Task: estimate the mBEEF result for LaYAl2O6 [P4/mmm, No. 123] (remark: doubtful).
Answer: hole effective mass m_h* harmonically averaged over directions 0.901 m_e

Task: estimate the DFT (PBEsol) result for Ba3ZrTi2O9 [Pmm2] (remark: doubtful).
Answer: hole effective mass m_h* harmonically averaged over directions 1.286 m_e

Task: estimate the DFT (r2SCAN) result for PbCd2ZnSe4 [P1, No. 1].
Answer: hole effective mass m_h* harmonically averaged over directions 0.726 m_e

Task: estimate the MN15-L result for Ac2HfN2S2 [I4/mmm, No. 139] (+3% [001] uniaxial strain, lateral dimensions fixed) (remark: doubtful).
Answer: hole effective mass m_h* harmonically averaged over directions 0.380 m_e

Q: What does hybrid DFT (HSE06) give for AgBSe2 [I-42d, No. 122] (remark: doubtful)?
A: The hole effective mass m_h* harmonically averaged over directions is 0.370 m_e.

Task: estimate the mBJ result for Ga2Al2SbAs3 [P3m1, No. 156].
Answer: hole effective mass m_h* harmonically averaged over directions 0.281 m_e

Task: estimate the TASK result for SrSnS2 [Amm2, No. 38].
Answer: hole effective mass m_h* harmonically averaged over directions 0.246 m_e

Task: estimate the r2SCAN+rVV10 result for BPH5Br [Cmc2_1, No. 36] (remark: doubtful).
Answer: hole effective mass m_h* harmonically averaged over directions 2.919 m_e

Task: estimate the PBEsol+D3 result for Li2BeSiTe4 [P1, No. 1] (+3% equibiaxial strain in (001)) (remark: doubtful).
Answer: hole effective mass m_h* harmonically averaged over directions 0.636 m_e

Q: What does LDA+U give for Ba2Ag2ZnO2S2 [I4/mmm, No. 139]?
A: The hole effective mass m_h* harmonically averaged over directions is 0.454 m_e.

Task: estimate the r2SCAN+rVV10 result for high-pressure clinoenstatite (MgSiO3) (remark: doubtful).
Answer: hole effective mass m_h* harmonically averaged over directions 2.609 m_e

Q: What does DFT (PBEsol) give for ZnGaSiN3 [Cc, No. 9]?
A: The hole effective mass m_h* harmonically averaged over directions is 0.899 m_e and the median energy of optical transitions is 8.141 eV.

Task: estimate the mBJ result for PbGeSi4N8 [I-4, No. 82].
Answer: hole effective mass m_h* harmonically averaged over directions 1.696 m_e

Task: estimate the r2SCAN+rVV10 result for HfTiS2Se2 [Cm, No. 8] (remark: doubtful: the gap is so narrow that the bands may be inverted).
Answer: hole effective mass m_h* harmonically averaged over directions 0.233 m_e

Q: What does rVV10 give for C10H14O4Pt [P-1] (-0.5% biaxial strain in the (001) plane) (remark: doubtful)?
A: The hole effective mass m_h* harmonically averaged over directions is 2.243 m_e.

Task: estimate the PBEsol+D3 result for Cd2LuSbO6 [C2/m] (remark: doubtful).
Answer: hole effective mass m_h* harmonically averaged over directions 2.291 m_e

Q: What does rVV10 give for C2N2O [Cmce] (remark: doubtful)?
A: The hole effective mass m_h* harmonically averaged over directions is 2.068 m_e.

Task: estimate the PBEsol+U result for PbTiO3 [Amm2, No. 38].
Answer: hole effective mass m_h* harmonically averaged over directions 0.476 m_e

Q: What does DFT (PBEsol) give for Hf2MoWO10 [Pm, No. 6] (-0.5% equibiaxial strain in (001)) (remark: doubtful)?
A: The hole effective mass m_h* harmonically averaged over directions is 2.565 m_e.

Task: estimate the DFT-LDA result for InGaAl5N7 [R3m, No. 160].
Answer: hole effective mass m_h* harmonically averaged over directions 0.741 m_e

Task: estimate the DFT-LDA result for NaNbO3 [P4mm] (+1.8% shear strain between [001] and [110]) (remark: doubtful).
Answer: hole effective mass m_h* harmonically averaged over directions 1.565 m_e

Q: What does DFT (PBEsol) give for γ-TaNO (shear strain of +1.5% between the [100] and [010] directions) (remark: doubtful)?
A: The hole effective mass m_h* harmonically averaged over directions is 1.057 m_e.

Task: estimate the r2SCAN+D3(BJ) result for C6H4BrPO2 [P1, No. 1] (at 2 GPa).
Answer: hole effective mass m_h* harmonically averaged over directions 1.992 m_e

Task: estimate the DFT (PBEsol) result for Li7TaO6 [R3] (+0.5% biaxial strain in the (10-10) plane).
Answer: hole effective mass m_h* harmonically averaged over directions 1.151 m_e, E(ε) − E(0) 0.101 meV atom⁻¹ and avg. in-plane stress (+ = tension) 0.935 GPa